{"formula": "Rb2SrSnIBr5", "sg": "Pmmm", "xc": "PET-OMat-S+D3(BJ) (machine-learned potential)", "remark": "without LO-TO splitting", "highest zone-center phonon frequency [cm⁻¹]": 193}
{"formula": "cubic CuPt7", "sg": "No. 225", "case": "-1% [110] uniaxial strain", "xc": "DFT-PBEsol", "density [g/cm³]": 20.32, "mean distance to the nearest neighbour [Å]": 2.719, "shortest distance from Pt to its first shell of neighbours [Å]": 2.719, "longest distance from Pt to its first shell of neighbours [Å]": 2.751, "mean transverse strain [%]": 0.340, "experiment": "unstrained CuPt7 (kitagohaite, Ca7Ge type, Fm-3m): density 19.958 g/cm³ (calculated from X-ray cell)"}
{"formula": "rhombohedral ordered InSe0.5S0.5", "sg": "No. 160", "xc": "PET-MAD-S 1.6+D3(BJ) (machine-learned potential)", "lowest optical phonon at the zone centre (negative if imaginary) [cm⁻¹]": 40.24}
{"formula": "tetragonal NbAs", "sg": "No. 109", "case": "biaxially strained by +2% in the (001) plane, cell otherwise fixed", "xc": "DFT-PBEsol", "lowest optical phonon at the zone centre (negative if imaginary) [cm⁻¹]": 138.2}
{"formula": "orthorhombic SiO2", "sg": "No. 64", "case": "+1% [010] uniaxial strain", "xc": "BKS (force field)", "energy relative to the unstrained cell [meV/atom]": 0.363, "uniaxial stress, positive in tension [GPa]": 0.743}
{"formula": "rhombohedral CdZnSi2O6", "sg": "No. 146", "case": "biaxially strained by +4.5% in the (0001) plane, cell otherwise fixed", "xc": "GLLB-SC", "remark": "doubtful", "hole mass (harmonic mean over directions) [m_e]": 5.027}
{"formula": "cubic ordered Na0.75Li0.25Br", "sg": "No. 215", "xc": "DFT-PBE", "shear modulus (Hill average) [GPa]": 3.48, "Young's modulus (Hill average) [GPa]": 9.69, "elastic constant C11 [GPa]": 17.48, "elastic constant C12 [GPa]": 13.83, "elastic constant C44 [GPa]": 5.34}
{"formula": "tetragonal Au2MnF6", "sg": "No. 136", "xc": "PBE+U", "formation energy [eV per atom]": -1.69}